Calculated properties

## InAl2N3 (Cm), +2.4% biaxial strain in the (010) plane
MACE-MPA-0 (machine-learned potential) results
E_strained − E_unstrained: 14.49 meV atom⁻¹
mean in-plane stress σ∥ (positive = tensile): 7.855 GPa